First-principles data

Q: What does DFT-PBEsol give for SrCaSn$_{2}$Te$_{2}$S$_{2}$ (space group P2/m, #10) (remark: doubtful: the cell and its end members may not have kept one structure)?
A: The ΔE$_{mix}$ vs. P2/m SrCaSn$_{2}$Te$_{4}$ and P2/m SrCaSn$_{2}$S$_{4}$ is 113.4 meV per atom.